Calculated properties

We ran PBEsol on cristobalite-type BAsO4 in I-4 (+1% biaxial strain in the (110) plane) and found that its ΔE vs. the undeformed cell is 0.618 meV atom⁻¹ and its ⟨σ∥⟩ (tension positive) is 1.201 GPa.
When BaSrZr2O6 in Amm2 (-1.5% biaxial strain in the (001) plane) is calculated with rigid-ion Morse (force field) (remark: doubtful), the ΔE vs. the undeformed cell is 7.253 meV atom⁻¹ and the ⟨σ∥⟩ (tension positive) is -5.462 GPa.
We ran PBE on triclinic Sc2AlIn3N6 in P1 (biaxial ε∥ = +0.75%, (010) plane) and found that its ΔE vs. the undeformed cell is 0.965 meV atom⁻¹ and its ⟨σ∥⟩ (tension positive) is 1.530 GPa.
When wurtzite zinc selenide (biaxial ε∥ = +1.2%, (10-10) plane) is calculated with PBEsol+D3, the ΔE vs. the undeformed cell is 2.229 meV atom⁻¹ and the ⟨σ∥⟩ (tension positive) is 1.270 GPa.
When InAl3P2As2 in R3m (-1.5% biaxial strain in the (0001) plane) is calculated with GFN1-xTB (tight binding), the ΔE vs. the undeformed cell is 4.236 meV atom⁻¹ and the ⟨σ∥⟩ (tension positive) is -2.029 GPa.
We ran PBE on příbramite (CuSbSe2) in Pnma (+1.2% biaxial strain in the (010) plane) and found that its ΔE vs. the undeformed cell is 1.447 meV atom⁻¹ and its ⟨σ∥⟩ (tension positive) is 0.808 GPa.
When trigonal W4SSe7 in P3m1 (+1.2% strain applied along the [1-100] axis) is calculated with PBE+D3(BJ), the ΔE vs. the undeformed cell is 1.640 meV atom⁻¹ and the applied uniaxial stress (σ > 0 for tension) is 2.288 GPa.
When tetragonal Fe2Pt3Pd3 in P4mm (biaxial ε∥ = -2.25%, (001) plane) is calculated with EAM (force field), the ΔE vs. the undeformed cell is 10.33 meV atom⁻¹ and the ⟨σ∥⟩ (tension positive) is -5.420 GPa.
When rhombohedral Cd4SSeTe2 in R3m (biaxial ε∥ = +1.5%, (0001) plane) is calculated with PBE, the ΔE vs. the undeformed cell is 2.789 meV atom⁻¹ and the ⟨σ∥⟩ (tension positive) is 1.049 GPa.
When Ag4PdNiSn2 in Pm (+3% biaxial strain in the (001) plane) is calculated with SevenNet-0 (machine-learned potential), the ΔE vs. the undeformed cell is 4.615 meV atom⁻¹ and the ⟨σ∥⟩ (tension positive) is 1.468 GPa.
We ran SevenNet-l3i5 (machine-learned potential) on hexagonal HfCoGa in P-62m (biaxial ε∥ = -3%, (10-10) plane) and found that its ΔE vs. the undeformed cell is 10.80 meV atom⁻¹ and its ⟨σ∥⟩ (tension positive) is -4.147 GPa.
We ran rigid-ion Morse (force field) on tetragonal ZrTi3O8 in P-4m2 (biaxial ε∥ = -3.6%, (110) plane) and found that its ΔE vs. the undeformed cell is 28.77 meV atom⁻¹ and its ⟨σ∥⟩ (tension positive) is -10.79 GPa.
When hexagonal CaMg9Co2 in P6/mmm (+1.6% uniaxial deformation along [1-100], cell otherwise fixed) is calculated with CHGNet 0.3.0 (machine-learned potential), the ΔE vs. the undeformed cell is 0.846 meV atom⁻¹ and the applied uniaxial stress (σ > 0 for tension) is 0.704 GPa.
When a 2D sheet of ZrTiSe4 (+1.6% in-plane biaxial strain) is calculated with PET-OMat-S (machine-learned potential), the ΔE vs. the undeformed cell is 4.321 meV atom⁻¹ and the mean normal membrane stress (tension positive) is 1.074 N/m.
When Heusler YbAu2In (under biaxial strain of +1.5% in the (111) plane, other dimensions fixed) is calculated with CHGNet 0.3.0 (machine-learned potential), the ΔE vs. the undeformed cell is 3.685 meV atom⁻¹ and the ⟨σ∥⟩ (tension positive) is 1.449 GPa.
We ran PBE on rhombohedral NaAgClBr in R3m (biaxial ε∥ = +3%, (0001) plane) and found that its ΔE vs. the undeformed cell is 4.830 meV atom⁻¹ and its ⟨σ∥⟩ (tension positive) is 1.096 GPa.
When trigonal MgZn5Se6 in P3m1 (biaxial ε∥ = +1.6%, (10-10) plane) is calculated with CHGNet 0.3.0 (machine-learned potential), the ΔE vs. the undeformed cell is 2.221 meV atom⁻¹ and the ⟨σ∥⟩ (tension positive) is 0.998 GPa.
We ran Stillinger-Weber (force field) on trigonal HgZnTe2 in P3m1 (biaxial ε∥ = -0.75%, (0001) plane) and found that its ΔE vs. the undeformed cell is 0.937 meV atom⁻¹ and its ⟨σ∥⟩ (tension positive) is -0.642 GPa.
When Al2TiO5 in Cmc21 (+3% uniaxial strain along [010]) is calculated with rigid-ion Morse (force field), the ΔE vs. the undeformed cell is 7.259 meV atom⁻¹ and the applied uniaxial stress (σ > 0 for tension) is 7.508 GPa.
When orthorhombic zirconia in Pca2_1 (+1.5% strain applied along the [010] axis) is calculated with PET-MAD-S 1.6 (machine-learned potential), the ΔE vs. the undeformed cell is 2.649 meV atom⁻¹ and the applied uniaxial stress (σ > 0 for tension) is 4.896 GPa.
We ran MACE-MPA-0+D3(BJ) (machine-learned potential) on trigonal Sc2InGaO6 in P-3m1 (biaxial ε∥ = -1.6%, (0001) plane) and found that its ΔE vs. the undeformed cell is 7.568 meV atom⁻¹ and its ⟨σ∥⟩ (tension positive) is -6.334 GPa.
We ran MACE-MPA-0 (machine-learned potential) on trigonal CdZn5S5Se in P3m1 (biaxial ε∥ = +2%, (11-20) plane) and found that its ΔE vs. the undeformed cell is 6.117 meV atom⁻¹ and its ⟨σ∥⟩ (tension positive) is 2.232 GPa.
When trigonal Sc2InN3 in P-3m1 (+1% strain applied along the [0001] axis) is calculated with CHGNet 0.3.0+D3(BJ) (machine-learned potential), the ΔE vs. the undeformed cell is 0.516 meV atom⁻¹ and the applied uniaxial stress (σ > 0 for tension) is 1.450 GPa.
We ran MACE-MPA-0 (machine-learned potential) on tetragonal Ba2ZrSnO6 in P4/mmm (biaxial ε∥ = +1.2%, (001) plane) and found that its ΔE vs. the undeformed cell is 3.736 meV atom⁻¹ and its ⟨σ∥⟩ (tension positive) is 3.226 GPa.